DFT results

elementary step CH<sub>3</sub>* + O* → CH<sub>2</sub>* + OH* on Mo(110)
functional: RPBE//rev-vdW-DF2
E<sub>TS</sub> − E<sub>IS</sub>, with the reactants adsorbed separately as the initial state: 1.44 eV